At the r2SCAN meta-GGA level, the (1 0 1) facet of orthorhombic dinickel silicide (without spin polarization) shows an E_surf of 2.04 J m⁻².
At the DFT (PBEsol) level, the (10-11) facet of hexagonal MnTiGe (space group No. 189) (without spin polarization) shows an E_surf of 2.47 J m⁻².
At the r2SCAN meta-GGA level, the (0 0 1) facet of tetragonal BZO (BaZrO3) (space group No. 140) shows an E_surf of 1.17 J m⁻².
At the r2SCAN meta-GGA level, the (0001) facet of rhombohedral Ni9Hf2Ge (space group No. 160) (without spin polarization) shows an E_surf of 2.00 J m⁻².
According to r2SCAN meta-GGA, the (11-20) facet of 8H-silicon carbide has an E_surf of 3.12 J m⁻². As measured, SiC (hexagonal, P63mc) has a mean surface energy of 3 J/m².
According to r2SCAN+rVV10, the (1 1 1) facet of tetragonal CuNaTe (space group No. 129) has an E_surf of 0.38 J m⁻².
At the r2SCAN meta-GGA level, the (1 1 -2) facet of monoclinic PtZr4Si4 (space group No. 12) shows an E_surf of 1.85 J m⁻².
At the r2SCAN meta-GGA level, the (1 0 3) facet of tetragonal Tc2WO7 (space group No. 119) shows an E_surf of 0.89 J m⁻².